Cu2GeSnY2 in P3m1 by DFT-PBEsol -> volume per atom 19.5 Å^3/atom
Fe7Rh in Im-3m, Mn substitutional on Rh, 1 of 4 replaced by DFT-PBEsol -> mean density of states in a window of roughly ±0.4 eV centred on EF 0.943 states/eV per atom, spin polarization P close to the Fermi level 25.01 %, net spin magnetization integrated over the cell 68.8 Bohr magnetons, max. atomic spin moment ms 2.478 Bohr magnetons